DFT results

amorphous InGaZnO<sub>4</sub> surface with an OH density of 6.9 nm⁻², reaction Ru(EtCp)2 → Ru(EtCp)* + EtCp* (Ru(EtCp)2 = bis(ethylcyclopentadienyl)ruthenium), 10 Pa gas pressure, 1.16 nm² cell by transition-state theory on rev-vdW-DF2//r²SCAN+rVV10 (remark: this method missed its lab check on sticking probabilities; crowded by its periodic images; one patch of a glass that a learned potential made; the saddle covers only part of the step; the slab has a lower form; with estimated vibrations) → base-10 logarithm of the unimolecular rate constant from the adsorbed state in s⁻¹ at 250 °C -9.6
gas-phase dissociative ionization e⁻ + AlH(NMe3) → Al(NMe3)⁺ + H + 2 e⁻ by r²SCAN-D4//ωB97X-D3(BJ) (remark: not checked against measurements) → E<sub>th</sub> (thermochemical, 0 K) 7.80 eV
rupture of the Si–N linkage of Si(OH)<sub>3</sub>–NHSiF<sub>3</sub> (a molecular model of silicon nitride) on reaction with the F⁻ ion in water, extra explicit waters: 3, etchant: 1 M, mechanism: associative by PBE0-D3(BJ)/SMD//B3LYP-D4 (remark: this method missed its lab check) → relative Gibbs energy of the pre-reactive complex (25 °C, separated reactants as zero) 2.0 kJ mol⁻¹, first transition-state free energy referenced to the reactants at infinite separation (silicon–fluorine bond formation, 25 °C) 70.0 kJ mol⁻¹, Gibbs free energy of the intermediate (adduct) relative to the separated reactants at 25 °C 15.5 kJ mol⁻¹, Gibbs free energy of TS2 (Si–N bond cleavage) relative to the separated reactants at 25 °C 69.7 kJ mol⁻¹, Gibbs free energy change from the separated reactants to the product complex at 25 °C 0.3 kJ mol⁻¹
single Al vacancy at the mixed Al/Ni-terminated NiAl(110) surface (CsCl type), ideal bulk termination by RPBE + transition-state theory with r²SCAN vibrations (remark: the same calculation in r2SCAN missed its lab check on pure metals' adatoms) → decimal logarithm of the defect diffusivity in cm²/s for surface migration along [001] at 300 °C -11.2, common logarithm of the surface mass-transport product δD (cm³/s) for diffusion along [001] in stoichiometric material at 100 °C -42.6, common logarithm of the surface mass-transport product δD (cm³/s) for diffusion along [001] in stoichiometric material at 300 °C -31.2, common logarithm of the surface mass-transport product δD (cm³/s) for diffusion along [001] in stoichiometric material at 400 °C -28.1
a-In–Ga–Zn–O with cation ratio In:Ga:Zn = 2:1:1, In atom (bonded to 6 O at 2.14 to 2.29 Å), melt-quench model no. 5, without defects by r2SCAN meta-GGA (remark: such values missed their lab check, which had only other elements; a learned potential made the glass; the sign means little, as η is near 1) → indium-115 quadrupolar coupling C_Q 92 MHz, asymmetry parameter of the nuclear quadrupole interaction 1
a shorted capacitor of polar (Pca21) Hf0.5Zr0.5O2 (001) between Si-ended CoSi2(001) electrodes, 6 cation planes thick, ordered alloy, fluorite-type CoSi2 strained to fit the film, abrupt single-domain model, polarization counted from cubic fluorite by r²SCAN+rVV10 (remark: not checked against measurements; the electrode is strained by up to 5.1%; the film is so thin that its interfaces distort its middle) → out-of-plane zero-field polarization of the structure at the film center, relative to cubic fluorite 54.5 μC cm⁻², electric displacement at the centre of the film 54.2 μC cm⁻², mid-film strain along the film normal, referenced to bulk with identical in-plane lattice constants -0.2 %
adlayer of RuCp on Ru(10-15), supercell area of 1.35 nm² by optB88-vdW//rev-vdW-DF2 (remark: not checked against measurements) → average formation energy per adsorbate at a coverage of 0.7 nm⁻², relative to bulk Ru and gas-phase CH<sub>4</sub> and H<sub>2</sub> 3.85 eV, average formation energy per adsorbate at a coverage of 1.5 nm⁻², relative to bulk Ru and gas-phase CH<sub>4</sub> and H<sub>2</sub> 3.98 eV, average formation energy per adsorbate at a coverage of 2.2 nm⁻², relative to bulk Ru and gas-phase CH<sub>4</sub> and H<sub>2</sub> 4.03 eV, average formation energy per adsorbate at a coverage of 3.0 nm⁻², relative to bulk Ru and gas-phase CH<sub>4</sub> and H<sub>2</sub> 4.10 eV, average formation energy per adsorbate at a coverage of 4.4 nm⁻², relative to bulk Ru and gas-phase CH<sub>4</sub> and H<sub>2</sub> 5.10 eV
two-dimensional MoS<sub>2</sub> monolayer, one impact of a neutral 25 eV He atom, incidence ⊥ surface, two top-layer S atoms 1.44 and 1.89 Å off the incident axis, slab T = 0 K, depth from the top host atom (+ below, − above) by r²SCAN molecular dynamics (remark: one trajectory, not a mean) → change in potential energy ΔU at t = 69.6 fs 0.41 eV
sphalerite ZnTe, P<sub>Zn</sub> defect by r²SCAN+rVV10 (remark: the spin is unsure) → number of unpaired electrons (q = +1) 0.0, number of unpaired electrons (q = 0) 1, number of unpaired electrons (q = -2) 1, number of unpaired electrons (q = -3) 0.0, local magnetic moment on the P atom in charge state 0, within its PAW sphere 0.31 μ_B, local magnetic moment on the P atom in charge state -2, within its PAW sphere 0.32 μ_B
reaction Ni(CH3CH(CH3)NCHCNCH(CH3)CH3)(iPr-dad)* → Ni(iPr-dad)* + CH3CH(CH3)NCHCNCH(CH3)CH3* on Si-terminated NiSi2(111), iPr-dad: 1,4-diisopropyl-1,4-diazabutadiene by rev-vdW-DF2 (remark: this method missed its lab check) → forward activation barrier from the adsorbed reactant 0.99 eV
an O vacancy near the interface of SiO2 on Si(001) (model 2), 0.3 Å into the amorphous SiO2 from interface 1, total charge 0, reaction: Si-Si + H2O → Si-OH + H-Si by HSE06 hybrid DFT (remark: one path at one site in one model; the bonds that change differ from those named; not checked against measurements) → ΔE‡ (forward) 0.22 eV, reverse energy barrier 1.89 eV, reaction energy -1.66 eV
diamond cubic Si (#227), Ni<sub>Si</sub> defect, lowest formation energy configuration for each q by DD-r²SCAN (remark: the spin is unsure) → (−1/0) charge transition level above the VBM 0.62 eV, dε(0/-1)/dP, referenced to the VBM 4 meV/GPa, d(E<sub>C</sub> − E<sub>T</sub>)/dp, 0/-1 level -21 meV/GPa [experimental value: Si (Fd-3m): defect level above the valence band = 0.77 eV (for Ni, 300 K, acceptor)]